Computed values

Calculations on the (0 4 1) surface plane of Fe6 La4 O15 (space group Cm, #8) with r²SCAN yield an E_surf of 1.1 J m⁻².
Calculations on the (110) surface of K5Ag4TbAu4F32 (space group P4) with r²SCAN (remark: may be polar) yield an E_surf of 0.3 J m⁻².
With r²SCAN, we obtain for the (101̄1) surface plane of C40 chromium disilicide (space group P6₂22, #180) (spin-restricted) (remark: may be polar) an E_surf of 2.3 J m⁻².
Calculations on the (0 1 1) surface plane of Mo5 O8 Sr1 (space group P2₁/c, #14) with r²SCAN yield an E_surf of 1.1 J m⁻².